DFT results

Q: What does r2SCAN meta-GGA give for interstitial H in amorphous In-Ga oxide (In:Ga = 2:1) (180-atom sample no. 5) (remark: a learned potential made the glass; not checked against measurements; the RPA puts such levels lower in energy)?
A: The (+1/-1) transition level below the conduction band minimum (most stable site for each charge state, hydride only for charge -1) is -1.24 eV.

Task: estimate the HSE06 (relaxed in HSE06) result for N on O's site in amorphous InGaZnO4 (at an O site originally bonded to Zn at 1.96 Å, In at 2.03 Å, In at 2.08 Å) (remark: a learned potential made the glass; not checked against measurements, and a related check on crystals missed; the RPA puts such levels lower in energy; one site in one model).
Answer: (-/+) defect level below the bottom of the conduction band 0.80 eV

Q: What does HSE06 (relaxed in HSE06) give for oxygen vacancy (V_O) in amorphous indium zinc oxide with In:Zn = 1:1 (number of atoms: 162, sample index: 7) (remark: a learned potential made the glass; not checked against measurements; the RPA puts such levels lower in energy)?
A: The CTL (+2/0) depth from the CBM, most stable site at each charge is -0.46 eV.

Task: estimate the DD-PBE0 result for O at an interstitial site in amorphous In-Ga-Zn oxide (In:Ga:Zn = 1:1:2 at. ratio) (at a site where it rests at charge 0 as a peroxide ion, with O bonded to Ga at 1.90 Å, In at 2.47 Å, and O bonded to Ga at 1.89 Å, Zn at 2.03 Å) (remark: a learned potential made the glass; not checked against measurements, and a related check on crystals missed; a single hole may be bound too weakly; one site in one model; a lower form of another sort isn't counted).
Answer: (-/0) defect level below the bottom of the conduction band 0.28 eV and (-/0) defect level above the top of the valence band 3.26 eV